Computed values

r²SCAN predicts that the (0001) surface plane of Ca2Mg4Zn (R-3m) (slab thickness = 14.8 Å) has a surface energy of 0.7 J/m2.

GGA-PBEsol predicts that the (0001) surface of Ag2ZrCl6 (R-3) (11.7 Å film) has a computed band gap of 2.3 eV.

GGA-PBEsol gives SrRh2SiAs (I4mm) a formation energy of -0.9 eV/atom.

rev-vdW-DF2 predicts that a nanosheet of Hf2TiTe6 has a work function of 4.9 eV.

HSE06+D3(BJ) predicts that Nb10SeO3 (Amm2) has a volume of 15 Å³/atom.

r²SCAN+D3(BJ) predicts that W2V2S5Te3 (Pm) has a reflectance at 589 nm of 40.06 %, a refractive index at 589 nm of 3.815, an extinction coefficient at 589 nm of 1.509, a refractive index at 193 nm of 1.611 and an extinction coefficient at 193 nm of 1.949.

r²SCAN gives a gallium-for-antimony substitution (6-fold site) in kagome metal potassium vanadium antimonide (1 out of 15) a density of states within about 0.4 eV of the Fermi level of 0.519 states/eV per atom.

r²SCAN+SOC predicts that the (100) surface plane of TaMo (P4/nmm) (slab thickness = 6.4 Å) has a computed band gap of 0.0 eV.

HSE predicts that the (0001) surface plane of Sc3Rh2 (P-3m1) (slab thickness = 16.6 Å) has a density of states within about 0.2 eV of the Fermi level of 0.597 states/eV per atom.

r²SCAN gives a neutral titanium monovacancy in TiVInC (P-3m1) (calculated in a cell of 32 atoms) a mean outward shift of the defect site's first shell of neighbours of 0.087 Å and a largest shift of a host atom of 0.087 Å.

r²SCAN predicts that a phosphorus-for-selenium substitution (site 2 of 3) in Ba6SSe5 (C2/m) (1 out of 15) has a lattice constant a of 8.062 Å, a lattice constant b of 14.05 Å, a lattice constant c of 8.117 Å, a mean distance from the doped site to its 6 nearest neighbours of 3.318 Å and a change in volume per atom of -0.018 %.

r²SCAN predicts that an antimony-for-selenium substitution (site 5 of 7) in TiPt4S3Se7 (Cm) (dopant: Sb, 14.3%) has a density of states within about 0.4 eV of the Fermi level of 0.211 states/eV per atom.